DFT results

At the B3LYP-D4/C-PCM level, the first intermediate in the aqueous cleavage of the Si-N bond of SiH(NH2)2-NHSiH3 (a cluster model of hydrogen-rich nitride or polysilazane) by HF with H3O⁺ (3 further explicit waters, etchant at 1 mol/L, its parts already together, associative path; at this point: adduct) shows a Si-N distance (bond to the leaving group) of 1.718 Å, a Si-F distance (new bond) of 1.711 Å and an angle between the new bond and the bond to the leaving group of 92 degrees.
At the HSE06 level, an O vacancy with added S near the interface of amorphous SiO2 on amorphous InGaZnO4 (model 2) (0.5 Å into the amorphous InGaZnO4 from interface 2) (remark: one site in one model; the defect moves or rebonds away from this site; a lower structure may be missing; not checked against measurements) shows a binding energy (positive if bound) relative to a free S atom (Fermi level at the VBM of amorphous InGaZnO4) of -1.31 eV, a binding energy (positive if bound) relative to a free S atom (Fermi level at mid-gap of amorphous InGaZnO4) of 0.66 eV and a binding energy (positive if bound) relative to a free S atom (Fermi level at the CBM of amorphous InGaZnO4) of 3.28 eV.